According to r2SCAN meta-GGA, GdFe2Ge2 [I4/mmm] (remark: the magnetic order is undecided) has a net spin moment of 2.47 μB per atom.
According to r2SCAN meta-GGA, WFeP2 [P21/m] has a net spin moment of 0.00 μB per atom.
At the r2SCAN meta-GGA level, Rb2NaLaSb2 [P-4m2] shows a net spin moment of 0.00 μB per atom.
At the r2SCAN+rVV10 level, Cs6Fe4O9 [R-3] shows a net spin moment of 0.00 μB per atom.
At the r2SCAN meta-GGA level, RbCaFe4As4 [P4/mmm] shows a net spin moment of 0.00 μB per atom.
At the r2SCAN meta-GGA level, Ni(CN)2 [C2/m] shows a net spin moment of 0.00 μB per atom.
At the r2SCAN meta-GGA level, Rb3Sb7 [P63] shows a net spin moment of 0.00 μB per atom.
At the r2SCAN meta-GGA level, KCuGaF6 [P4/nmm] shows a net spin moment of 0.00 μB per atom.
At the r2SCAN meta-GGA level, LiV2O4 [Pmc21] shows a net spin moment of 0.43 μB per atom.
According to r2SCAN meta-GGA, WNi2Zn [Fm-3m] has a net spin moment of 0.00 μB per atom.
At the r2SCAN+rVV10 level, ThSeS [P21/c] shows a net spin moment of 0.00 μB per atom.
According to r2SCAN+rVV10, Tl2Mg3Te4 [Ibam] has a net spin moment of 0.00 μB per atom.
At the r2SCAN meta-GGA level, Heusler Co2FeSi shows a net spin moment of 1.50 μB per atom. Experiment gives it a saturation moment per atom of 1.48 μB (full Heusler).
At the r2SCAN meta-GGA level, LiCdF3 [Pnma] shows a net spin moment of 0.00 μB per atom.
At the r2SCAN+rVV10 level, SrZn2As2 [P-3m1] shows a net spin moment of 0.00 μB per atom.
According to r2SCAN+rVV10, ordered FeI0.5Br1.5 [Pm] has a net spin moment of 0.00 μB per atom.
According to r2SCAN meta-GGA, LiAg2O2 [P2/m] has a net spin moment of 0.00 μB per atom.
At the GGA-PBE level, LuBe2F7 [Cmmm] shows a net spin moment of 0.00 μB per atom.
At the r2SCAN meta-GGA level, ScWIr2B2 [P-62m] shows a net spin moment of 0.00 μB per atom.
According to r2SCAN meta-GGA, ThCo3Ni2 [Cmmm] has a net spin moment of 0.80 μB per atom.
According to r2SCAN meta-GGA, Mg2NbN3 [C2/c] has a net spin moment of 0.00 μB per atom.
At the GGA-PBE level, NpRh3Sn2 [P6/mmm] shows a net spin moment of 0.67 μB per atom.
At the r2SCAN meta-GGA level, KRhSn3 [Pm-3m] shows a net spin moment of 0.00 μB per atom.
At the r2SCAN meta-GGA level, NiFe2TiO6 [R3] shows a net spin moment of 0.80 μB per atom.